Task: estimate the DD-r²SCAN result for a Nb interstitial defect (Nb<sub>i</sub>) in silicon-I (N↑ − N↓ equivalent to 1 μB at q = 0 and 0 μB at q = -1) (remark: such values missed their lab check).
Answer: vertical emission energy if radiative (electron capture at charge 0) 0.16 eV, vertical photoionization energy (electron release from charge -1) 0.31 eV, vertical emission energy if radiative (hole capture at charge -1) 0.84 eV and vertical photoionization energy (hole release from charge 0) 0.98 eV

Q: What does HISS give for a Ba substitutional on Hf (Ba<sub>Hf</sub>) in monoclinic hafnia (No. 14) (N↑ − N↓ equivalent to 1 μB at q = -1 and 0 μB at q = -2) (remark: one charge is never the lowest (negative U); the host also self-traps holes; such values missed their lab check)?
A: The vertical emission energy if radiative (hole capture at charge -2) is 0.61 eV and the vertical photoionization energy (hole release from charge -1) is 3.78 eV.

Task: estimate the HSE result for a H interstitial defect (H<sub>i</sub>) in baddeleyite (zirconium dioxide) (total magnetic moment 1 μB for q = 0 and 0 μB for q = -1, metastable configuration at q = -1) (remark: one charge is never the lowest (negative U); a lower electronic state was found; the host also self-traps holes; such energies were too low in their lab check).
Answer: vertical emission energy if radiative (hole capture at charge -1) 4.57 eV

Task: estimate the HISS result for interstitial Ir in beta-Si3N4 (P63/m) (net spin 1 μB at charge -2 and 0 μB at charge -3, in a metastable form at charge -3) (remark: one charge is never the lowest (negative U); such values missed their lab check).
Answer: vertical emission energy if radiative (electron capture at charge -2) 0.68 eV, vertical photoionization energy (electron release from charge -3) 2.21 eV, vertical emission energy if radiative (hole capture at charge -3) 4.41 eV and vertical photoionization energy (hole release from charge -2) 5.95 eV

Q: What does DD-r²SCAN give for a Pd substitutional on Si (Pd<sub>Si</sub>) in 4H-silicon carbide (No. 186) (hexagonal Si site, spin moment 2 μB in charge state 0 and 3 μB in charge state -1) (remark: such values missed their lab check)?
A: The vertical emission energy if radiative (electron capture at charge 0) is 1.60 eV, the vertical photoionization energy (electron release from charge -1) is 2.17 eV, the vertical emission energy if radiative (hole capture at charge -1) is 1.34 eV and the vertical photoionization energy (hole release from charge 0) is 1.91 eV.

Task: estimate the DD-r²SCAN result for a N substitutional on O (N<sub>O</sub>) in monoclinic gallium(III) oxide (oxygen site having 4 gallium neighbours, mean distance 2.01 Å, excess of spin-up over spin-down worth 1 μB at charge 0 and 0 μB at charge -1, charge 0 relaxed to a metastable form) (remark: such values missed their lab check).
Answer: vertical emission energy if radiative (electron capture at charge 0) 1.30 eV and vertical photoionization energy (electron release from charge -1) 4.38 eV

Task: estimate the DD-r²SCAN result for interstitial Ru in α-Al2O3 (R-3c) (net spin 1 μB at charge +3 and 0 μB at charge +2, in a metastable form at charge +2) (remark: such values missed their lab check).
Answer: vertical emission energy if radiative (electron capture at charge +3) 5.63 eV, vertical photoionization energy (electron release from charge +2) 7.91 eV, vertical emission energy if radiative (hole capture at charge +2) 2.24 eV and vertical photoionization energy (hole release from charge +3) 4.52 eV

Q: What does r²SCAN give for an Ag interstitial defect (Ag<sub>i</sub>) in hexagonal gallium(III) nitride (N↑ − N↓ equivalent to 1 μB at q = +2 and 0 μB at q = +1) (remark: one charge would lose its carrier to a band; such energies were too low in their lab check)?
A: The vertical emission energy if radiative (electron capture at charge +2) is 2.09 eV and the vertical photoionization energy (hole release from charge +2) is 0.28 eV.